{"compound": "orthorhombic HoCo5P3", "space_group": "No. 62", "method": "r2SCAN", "Bader volume averaged over Ho sites [Å3]": 13.5, "Bader volume averaged over Co sites [Å3]": 10.4, "Bader volume averaged over P sites [Å3]": 13.9}
{"compound": "trigonal Ni3Zn2Ga", "space_group": "No. 164", "method": "r2SCAN", "Bader volume averaged over Ni sites [Å3]": 12.0, "Bader volume averaged over Zn sites [Å3]": 11.0, "Bader volume averaged over Ga sites [Å3]": 11.9}
{"compound": "triclinic CaNi2(P2O7)2", "space_group": "No. 1", "method": "r2SCAN+U", "Bader volume averaged over Ca sites [Å3]": 12.1, "Bader volume averaged over Ni sites [Å3]": 8.7, "Bader volume averaged over P sites [Å3]": 2.8, "Bader volume averaged over O sites [Å3]": 14.5}
{"compound": "ZnInGaSe2S2", "space_group": "P1", "method": "r2SCAN", "Bader volume averaged over Zn sites [Å3]": 14.2, "Bader volume averaged over In sites [Å3]": 19.8, "Bader volume averaged over Ga sites [Å3]": 13.5, "Bader volume averaged over Se sites [Å3]": 32.3, "Bader volume averaged over S sites [Å3]": 29.4}
{"compound": "orthorhombic RhBi", "space_group": "No. 62", "method": "r2SCAN", "Bader volume averaged over Rh sites [Å3]": 18.7, "Bader volume averaged over Bi sites [Å3]": 22.4}
{"compound": "orthorhombic Sc3Co2Ge7", "space_group": "No. 65", "method": "r2SCAN", "Bader volume averaged over Sc sites [Å3]": 11.7, "Bader volume averaged over Co sites [Å3]": 14.0, "Bader volume averaged over Ge sites [Å3]": 19.6}
{"compound": "tetragonal La2Pd3PtAs4", "space_group": "No. 115", "method": "r2SCAN", "Bader volume averaged over La sites [Å3]": 21.6, "Bader volume averaged over Pd sites [Å3]": 18.6, "Bader volume averaged over Pt sites [Å3]": 21.7, "Bader volume averaged over As sites [Å3]": 19.1}
{"compound": "orthorhombic MnFe5", "space_group": "No. 65", "method": "r2SCAN", "Bader volume averaged over Mn sites [Å3]": 11.9, "Bader volume averaged over Fe sites [Å3]": 12.4}